First-principles data

| Formula | System | Theory | Remark | lg(k/s⁻¹) per bond from Eyring theory at 80 °C and c(etchant) = 1 mol/L |
|---|---|---|---|---|
| aqueous-phase oxidation, with HO2⁻ as the oxidant, of the silicon–germanium bond in the Si(OSiH3)3-GeH3 cluster used to model SiGe under its native oxide | stepwise oxidative pathway, 1 M etchant, 3 added explicit waters | PBE0-D3(BJ)/SMD//B3LYP-D4 | this method missed its lab check; the change with temperature is unreliable; ωB97M-V's barriers for Ge and SiGe are far above those from measured etch rates | 5.8 |